DFT results

* orthorhombic Sr$_2$CdSbP in Cmc2$_1$: r2SCAN+rVV10 CBM effective mass 0.19 mₑ
* monoclinic Pb$_2$TcBr$_8$ in C2/m: r2SCAN+rVV10 shifted to the HSE06 gap refractive index at 589 nm nearly parallel to a* 2.41, refractive index n$_b$ at 589 nm 2.59, refractive index (589 nm, 3° from c) 3.21